Computed values

formula  space group  case  theory  result
Cs2Hf(BO3)2  R-3m  (0001) surface  r2SCAN  VBM depth below vacuum 3.05 eV
NaTlTe  P4/nmm  -  HSE06+D3  volume 29.8 A^3/atom